DFT results

[r2SCAN meta-GGA] Mo2WNbSi8 in #139, neutral silicon on the molybdenum site (Si_Mo), 24-atom simulation cell: mean outward shift of the defect site's first shell of neighbours = 0.049 Å, largest shift of a host atom = 0.059 Å
[r2SCAN meta-GGA] BiCuBa2O6 in #139, neutral copper-site vacancy (V_Cu), 40-atom simulation cell: mean outward shift of the defect site's first shell of neighbours = 0.142 Å, largest shift of a host atom = 0.168 Å
[r2SCAN meta-GGA] Rb3PoH in #166, neutral hydrogen-site vacancy (V_H), 35-atom simulation cell: mean outward shift of the defect site's first shell of neighbours = 0.065 Å, largest shift of a host atom = 0.065 Å
[r2SCAN meta-GGA] TaNb3Co8 in P3m1, neutral Co vacancy (site 1 of 4), 36-atom cell: mean outward shift of the defect site's first shell of neighbours = -0.057 Å, largest shift of a host atom = 0.059 Å
[r2SCAN meta-GGA] GaRh6Cr in #123, neutral gallium on the rhodium site (Ga_Rh) (next to 4 Ga and 8 Rh), 32-atom simulation cell: mean outward shift of the defect site's first shell of neighbours = 0.009 Å, largest shift of a host atom = 0.095 Å
[DFT (PBEsol)] AlIn2La6 in #157, neutral indium-site vacancy (V_In), 27-atom simulation cell: mean outward shift of the defect site's first shell of neighbours = -0.050 Å, largest shift of a host atom = 0.627 Å
[r2SCAN meta-GGA] AlZnMg6 in #187, neutral zinc-site vacancy (V_Zn), 48-atom simulation cell: mean outward shift of the defect site's first shell of neighbours = 0.024 Å, largest shift of a host atom = 0.059 Å
[r2SCAN+D3(BJ)] TiMo3S5Se3 in Cm, neutral S-on-Mo antisite (site 2 of 3), 24-atom cell: mean outward shift of the defect site's first shell of neighbours = 0.133 Å, largest shift of a host atom = 0.352 Å
[r2SCAN meta-GGA] K2S2O5 in P21/m, neutral S vacancy (next to 2 O), 36-atom cell: mean outward shift of the defect site's first shell of neighbours = -0.693 Å, largest shift of a host atom = 1.445 Å
[r2SCAN meta-GGA] Ba4Au5Ge3 in Cm, neutral Ge vacancy (next to 3 Au), 36-atom cell: mean outward shift of the defect site's first shell of neighbours = 0.267 Å, largest shift of a host atom = 0.331 Å
[r2SCAN meta-GGA] AlCu2CaS4 in #121, neutral aluminum-site vacancy (V_Al), 32-atom simulation cell: mean outward shift of the defect site's first shell of neighbours = -0.027 Å, largest shift of a host atom = 0.207 Å
[r2SCAN meta-GGA] SnAl2ZnN4 in #6, neutral tin-site vacancy (V_Sn), 32-atom simulation cell: mean outward shift of the defect site's first shell of neighbours = 0.114 Å, largest shift of a host atom = 0.249 Å
[r2SCAN meta-GGA] ZnAg2CaF8 in #12, neutral silver-site vacancy (V_Ag), 24-atom simulation cell: mean outward shift of the defect site's first shell of neighbours = 0.186 Å, largest shift of a host atom = 1.003 Å
[r2SCAN meta-GGA] BaLiP in #187, neutral phosphorus-site vacancy (V_P), 54-atom simulation cell: mean outward shift of the defect site's first shell of neighbours = 0.097 Å, largest shift of a host atom = 0.102 Å
[r2SCAN meta-GGA] AgCa2 in #140, neutral calcium-site vacancy (V_Ca), 24-atom simulation cell: mean outward shift of the defect site's first shell of neighbours = 0.014 Å, largest shift of a host atom = 0.295 Å
[r2SCAN meta-GGA] Sn2InY2 in #127, neutral yttrium on the indium site (Y_In), 30-atom simulation cell: mean outward shift of the defect site's first shell of neighbours = -0.072 Å, largest shift of a host atom = 1.278 Å
[r2SCAN meta-GGA] Sr2GaTaO6 in Fm-3m, neutral O vacancy, 40-atom cell: mean outward shift of the defect site's first shell of neighbours = -0.292 Å, largest shift of a host atom = 0.584 Å
[r2SCAN meta-GGA] PdCuGaO4 in Imma, neutral Cu vacancy, 28-atom cell: mean outward shift of the defect site's first shell of neighbours = 0.067 Å, largest shift of a host atom = 0.082 Å
[r2SCAN meta-GGA] Al6NiRu3 in #38, neutral ruthenium-site vacancy (V_Ru) (next to 9 Al, 4 Ni and 1 Ru), 30-atom simulation cell: mean outward shift of the defect site's first shell of neighbours = -0.029 Å, largest shift of a host atom = 0.159 Å
[r2SCAN meta-GGA] NbIn in I4/mmm, neutral Nb vacancy, 24-atom cell: mean outward shift of the defect site's first shell of neighbours = -0.045 Å, largest shift of a host atom = 0.117 Å
[r2SCAN meta-GGA] Pt2CuAl in Pmmm, neutral Cu vacancy, 32-atom cell: mean outward shift of the defect site's first shell of neighbours = -0.027 Å, largest shift of a host atom = 0.043 Å
[r2SCAN meta-GGA] SnCaBa2Te4 in #10, neutral tin-site vacancy (V_Sn), 32-atom simulation cell: mean outward shift of the defect site's first shell of neighbours = 0.121 Å, largest shift of a host atom = 0.158 Å
[r2SCAN meta-GGA] MoTa3 in #2, neutral molybdenum-site vacancy (V_Mo), 32-atom simulation cell: mean outward shift of the defect site's first shell of neighbours = -0.064 Å, largest shift of a host atom = 0.107 Å
[r2SCAN meta-GGA] AlNi4La2P3 in #115, neutral aluminum on the phosphorus site (Al_P) (4-fold site), 30-atom simulation cell: mean outward shift of the defect site's first shell of neighbours = 0.119 Å, largest shift of a host atom = 0.120 Å